DFT results

RPBE on rescaled r²SCAN geometries gives a freestanding (101) thin film (t = 0.33 nm) of diplatinum silicide (Pt2Si) (I4/mmm, tetragonal) (3-atomic-layer slab, both surfaces Pt-terminated, unrelaxed spacing of 0.82 Å to the subsurface Si layer, T = 300 K, transport along [1-1-1]) (remark: not checked against measurements) a Sharvin conductance per unit width of 3.80 G₀/nm, a ballistic conductance per unit area of 0.885 ×10¹⁵ S/m², a Sharvin conductance per unit area relative to the bulk value of 1.13 and a bulk-normalized conductivity (CRTA, same τ as bulk) of 0.807.
r²SCAN+rVV10 predicts that the band of the Si-O stretch of OH bonded to Si (2 modes per cell) at the reacting site before the step Hf-O-H* + InMe3 → Hf-O-InMe2* + CH4 (earlier: HfCl4 binds at O-H and loses Cl as HCl, then H2O replaces the grafted group's Cl with OH, releasing HCl (three times)) on α-cristobalite SiO2(101) with 4.9 single silanols per nm² (1.6 nm² cell) (remark: such values missed their lab check in r2SCAN+rVV10) has an intensity-weighted band center in the harmonic approximation of 949 cm-1 and a vibrational wavenumber in the harmonic approximation with hydrogen exchanged for deuterium of 956 cm-1.
rev-vdW-DF2 predicts that H2* → 2 H* on Co/Si-terminated CoSi(100) at 8.5 Cl nm⁻² precoverage (slab area 1.17 × 10⁻¹⁴ cm² per cell) (remark: this method missed its lab check on clean surfaces' barriers; the surface itself rearranges) has an activation energy (E_a) relative to the adsorbed reactant state of 0.21 eV, an E_a of the reverse step, with the products adsorbed apart as the reference of 0.29 eV and a ΔE_a,app (covered − clean), with gas-phase reference states of 0.33 eV.
harmonic transition-state theory on optB88-vdW//rev-vdW-DF2 gives the reaction Hf(NH3)I3* → Hf(NH3)I2* + I* on Hf/N-terminated HfN(100) (remark: the same calculation in rev-vdW-DF2 missed its lab check on barriers) a log10 k_fwd (s⁻¹) at 200 °C of 10.6, a log10 k_fwd (s⁻¹) at 300 °C of 10.9, a log10 k_fwd (s⁻¹) at 400 °C of 11.2 and a log10(k_rev/s⁻¹) at 300 °C, per site at unit coverages of 11.1.
LAK on r²SCAN geometries predicts that an O atom (bonded to 2 In and 1 Ga; 3.89 Å from the defect) at an O vacancy (charge +2; the missing O was bonded to 1 In and 2 Ga; nearest metals Ga at 1.9 Å, Ga at 2.1 Å, In at 2.4 Å, In at 3.4 Å and In at 3.6 Å) in amorphous In-Ga oxide (In:Ga = 1:1) (remark: such values missed their lab check; a learned potential made the glass; the sign means little, as η is near 1) has a ¹⁷O quadrupole coupling C_Q (eQV_zz/h) of -4.25 MHz.
r²SCAN+rVV10 gives a shorted capacitor of wurtzite AlN (0001) between NiAl(110) electrodes (8 cation planes thick, CsCl-type NiAl strained to fit the film, abrupt single-domain model, polarized from bottom to top, with one N moved from the film's outermost layer into the electrode at the bottom interface, one per 42 Å², neutral cell, planes counted from the interface that the polarization points away from) (remark: not checked against measurements; the electrode is strained by up to 6.0%; an electrode reconstructed) a band shift ΔE in cation layer 7 (defective minus pristine, Fermi levels aligned) of 0.04 eV and a band shift ΔE in cation layer 8 (defective minus pristine, Fermi levels aligned) of 0.02 eV.
HSE06 on r²SCAN geometries predicts that a Zn atom (neighbours O at 1.95, 1.98 and 1.99 Å; H at 1.74 Å; nearest metal Zn at 2.75 Å; 1.74 Å from the defect) at an O vacancy holding one H (charge +1; as H on metal; the missing O was bonded to 3 In and 1 Zn; nearest metals Zn at 2.0 Å, In at 2.3 Å, In at 2.4 Å, In at 2.8 Å and In at 2.8 Å) in amorphous oxide with a metal composition of In:Ga:Zn = 5:1:6 (remark: such values missed their lab check; a learned potential made the glass) has a ⁶⁷Zn quadrupolar coupling constant C_Q of -18.6 MHz and an EFG asymmetry parameter η of 0.87.
r²SCAN+rVV10//rev-vdW-DF2 gives the reaction Co(tmeda)Cl2(g) + 3 Al(CH3)3(g) → CoAl(s) + 2 AlCl(g) + 13/2 C2H4(g) + 2 HCN(g) + 15/2 H2(g) (tmeda: tetramethylethylenediamine) (remark: this method missed its lab check, putting depositions too far uphill) an electronic contribution to the reaction energy of 13.10 eV, a reaction free energy at 200 °C with each gas at 1 bar of 2.77 eV, a reaction free energy at 300 °C with each gas at 1 bar of 0.99 eV and a reaction free energy at 400 °C with each gas at 1 bar of -0.78 eV.
LAK on r²SCAN geometries predicts that an O atom (bonded to 2 In and 1 Zn; to 3 In and 1 Zn without the defect; 3.95 Å from the defect) at an O vacancy with one H 2.0 Å away (charge -1; as H on metal; the missing O was bonded to 3 In and 1 Zn; the metals nearest to the vacant site are Zn at 1.5 Å, In at 2.0 Å, In at 2.3 Å, In at 2.8 Å and In at 3.0 Å) in a-In-Zn-O (cation ratio In:Zn = 1:1) (remark: such values missed their lab check; a learned potential made the glass; it may ionize in a larger cell; metals trap two of the electrons, and in HSE06 such forms are almost never as stable as charge +1) has a ¹⁷O quadrupole coupling C_Q (eQV_zz/h) of 4.45 MHz.
r²SCAN predicts that an added Co atom in a-Ta2O5 (q = +2, E_F = E_g/2 above the VBM, average of the lowest-energy sites of all cells) (remark: not checked against measurements; a learned potential made the glass) has a heat of solution relative to bulk Co of -0.85 eV and an E_sol (ref. free Co atom) of -5.47 eV.
rev-vdW-DF2 predicts that EtCpH* on Ir(100) (EtCpH: 1-ethylcyclopentadiene) has an adsorption-induced change in zero-point energy of -0.01 eV, a net atoms-in-molecules (AIM) charge of the adsorbate of -0.17 e, an adsorption-induced work function shift Δφ for a surface area of 1.19 nm² per adsorbate of -0.86 eV and a highest harmonic wavenumber of the adsorbate of 3012 cm-1.
RPBE//rev-vdW-DF2 gives the reaction Mo(cyclo[CCHCHCHCH])* → Mo* + cyclo[CCHCHCHCH]* on Si-terminated hexagonal MoSi2(10-11) (remark: this method puts whole depositions too far uphill) a reaction energy E_rxn, non-interacting separate adsorbates of 1.76 eV.
r²SCAN gives a vacancy on the O sublattice complexed with a Si-on-Hf antisite (V(O)–Si(Hf)) in hafnon (hafnium orthosilicate) (net charge +2 e) a net atomic charge from Bader analysis for one Si atom 3.1 Å from the center of the defect of 3.17 e, a net atomic charge from Bader analysis for one O atom 3.4 Å from the center of the defect of -1.48 e, a 2-atom average of the O net atomic charge (Bader) at 3.6 Å from the defect center of -1.47 e, a net atomic charge from Bader analysis for one Si atom 3.8 Å from the center of the defect of 3.18 e, a 2-atom average of the O net atomic charge (Bader) at 3.9 Å from the defect center of -1.48 e and a Bader charge of one O atom 4.9 Å from the defect center (lower value of the 2 types at that distance) of -1.61 e.
RPBE on r²SCAN geometries predicts that Rh on W's site in amorphous W2N (mean over sites) (remark: not checked against measurements; a learned potential made the glass; only 2 sites gave a value; sites were chosen for an easy hop of the host's atom) has an activation energy of the vacancy hop relative to that of W itself (difference in barriers minus vacancy binding) of -0.36 eV.
r²SCAN+rVV10 gives NaCl-type GaN with 8.33% Li and 16.7% Zr substitution on the cation sublattice (no applied stress, one SQS realization with cell contents Ga36Zr8Li4N48) a mean Bader charge on Ga atoms of 1.71 e, a mean Bader charge on Li atoms of 0.89 e, a mean Bader charge on Zr atoms of 2.39 e and a mean Bader charge on N atoms of -1.75 e.
PBEsol ΔSCF on r²SCAN+rVV10 geometries gives an F atom (bonded to P of the surface) of reacted ClF3 (split into Cl (on In and P), 2 × F (on In) and F (on P)) on pristine InP (110) facet (adsorbed at an areal density of 0.68/nm²) (remark: its lab check passed, but had no case like this; other products may be lower) a binding energy E_b of the fluorine 1s level with respect to the vacuum level of the surface without adsorbates (calibrated to one measured line) of 691.18 eV.